{"compound": "hexagonal gallium nitride", "system": "H–Cd defect pair (H_i–Cd_Ga), charge 0, Cs symmetry", "method": "RPBE at r2SCAN's lattice", "length of the defect's H-N bond [Å]": 1.033, "d(H···N) from the defect H to the closest acceptor it faces [Å]": 2.189}